Calculated properties

heavily doped InGaZnO$_4$ (R3m) in which 3.1×10²¹ lead atoms per cm³ replace 25% of the gallium atoms, non-SOC calculation, crystal with distinct Ga and Zn layers, ordered array of charge-neutral dopants, undoped lattice constants from r2SCAN by TASK on r2SCAN geometries (remark: not checked against measurements; its carriers are neither clearly free nor bound) -> theoretical ε̄_s(maj) − E$_V$ of the in-gap Pb s level, majority spin 1.98 eV, theoretical majority-spin Pb s gap-level bottom above the VBM 1.36 eV, theoretical majority-spin Pb s gap-level top, E − E$_{VBM}$ 2.24 eV, occupancy of the majority-spin in-gap Pb s level 86 %, Pb character of the majority-spin Pb s level in the band gap 36 %